Simulation summary

## elpasolite Cs2NaBiBr6, (110) facet
r²SCAN+rVV10 results
surface energy: 0.24 J/m^2

## Na4HgTe2 [P4/mmm, #123], (101) facet
r2SCAN results
E_vac − E_VBM: 3.79 eV

## antiperovskite La3InO, (111) facet
r2SCAN results
workfunction: 3.15 eV

## Nb15TcC16 [I4mm, #107]
r2SCAN results
magnetization M: 0.00 μ_B/atom

## KCuZrS3 [Cmcm]
r2SCAN results
volume per atom: 21.6 Å3/atom

## Fe2GaB [P-6m2]
r2SCAN results
shear modulus: 85 GPa
Young's modulus of elasticity: 215 GPa

## AgZrS2 [R-3m, #166]
r2SCAN results
enthalpy of formation: -1.12 eV atom⁻¹

## CsSi27Sb3 [P-31m]
r2SCAN results
volume per atom: 22.9 Å3/atom

## Mg3NiO4 [Cmmm, #65]
r²SCAN+U results
magnetization M: 0.00 μ_B/atom

## stannite Cu2HgGeS4 [I-42m, #121]
r²SCANh results
enthalpy of formation: -0.41 eV atom⁻¹

## KNaY2ZrSb2Cl2 [P4/nmm, #129]
r2SCAN results
volume per atom: 27.7 Å3/atom

## CoTa2F12·2H2O [P-1, #2]
r²SCAN+rVV10 results
remark: the magnetic order is undecided
highest magnetic moment on any atom: 2.59 μB
saturation magnetic polarisation Js: 0.14 T
E(lowest non-FM order) − E(FM): 0.0 meV per magnetic atom

## PbMo2O5(SeO3)2 [P-1, #2], (100) facet
r²SCAN+rVV10 results
E_vac − E_VBM: 7.37 eV

## Ac2FeAlO6 [R-3]
HSE06 results
magnetization M: 0.00 μ_B/atom

## ZrMoO5 [C2/c, #15]
r2SCAN results
electron polaron level depth (E_CBM − ε_pol): 2.00 eV
stabilization energy due to electron self-trapping: 0.76 eV

## NiGaSi [P4/mbm, #127], (101) facet
RPBE results
H adsorption energy (RPBE): 0.04 eV

## Ti2InN [P6_3/mmc, #194]
HSE06 results
computed VBM–CBM gap: 0.00 eV
lab value: band gap = 0 eV (Cr2AlC type, a metal, no gap)

## Y3Ir3Si [C2/m]
r2SCAN results
enthalpy of formation: -0.95 eV atom⁻¹

## FeMoO4Cl [P4/nmm, #129]
r²SCAN+U+rVV10 results
bulk modulus B0: 47 GPa

## BaPbSi3O9 [P-6c2, #188], (10-11) facet
r2SCAN results
remark: perhaps lowered by a distortion
surface energy: 1.23 J/m^2

## ordered CuIn0.5Ga0.5TeSe [C2, #5]
r²SCAN+rVV10 results
bulk modulus B0: 61 GPa

## L10 CoPt [P4/mmm, #123], V(Pt)⁰
r2SCAN results
M_tot(with vacancy) − M_tot(pristine): 0.13 μB

## Ra2BaLaPd4 [Pm]
r2SCAN results
enthalpy of formation: -0.56 eV atom⁻¹

## Ba6Al2Te3O18 [Immm, #71]
HSE06 results
computed VBM–CBM gap: 3.26 eV